Computed values

transition-state theory on PBEsol run on a single W adatom on Cu(100) with Mn in a quarter of its top layer (remark: not checked against measurements; a lower route may have been missed; the adatom is metastable, as it's lower once it enters or rearranges the surface; functionals disagree on its spin; the added element's arrangement is assumed; the prefactor is assumed, and may be tenfold off) finished: Γex per path for adatom exchange with a surface atom at 25 °C = 0.24 s⁻¹, Γex per path for adatom exchange with a surface atom at 100 °C = 150 s⁻¹, Γex per path for adatom exchange with a surface atom at 250 °C = 250000 s⁻¹, Γex per path for adatom exchange with a surface atom at 400 °C = 1.6e+07 s⁻¹
transition-state theory on RPBE with r²SCAN+rVV10's prefactor run on lone cobalt adatom on a pseudomorphic Ag monolayer film on Mo(110) (remark: not checked against measurements; the clean slab's structure differs between functionals; the added element's arrangement is assumed; the prefactor is assumed, and may be tenfold off) finished: Γex per path for adatom exchange with a surface atom at 25 °C = 16000 s⁻¹, Γex per path for adatom exchange with a surface atom at 100 °C = 700000 s⁻¹, Γex per path for adatom exchange with a surface atom at 250 °C = 5.3e+07 s⁻¹, Γex per path for adatom exchange with a surface atom at 400 °C = 5.8e+08 s⁻¹